| crystal | system | functional | Si–O interatomic distance for the new bond in the product structure [Å] | H–O interatomic distance for the new bond in the product structure [Å] |
|---|---|---|---|---|
| α-cristobalite SiO2(101) at a hydroxyl coverage of 4.9 nm⁻² (one OH per silanol Si) | reaction O-Si(SiCl3)Cl2* + tBuOH → O-Si(SiCl3)Cl(OtBu)* + HCl (co-reactant's ligand exchange; following O-H* + Si2Cl6 → O-Si(SiCl3)Cl2* + HCl; the grafted Si is bonded to one O of the surface; SiCl3 = trichlorosilyl), cell area 1.63 nm² | r2SCAN+rVV10 | 1.63 | 0.98 |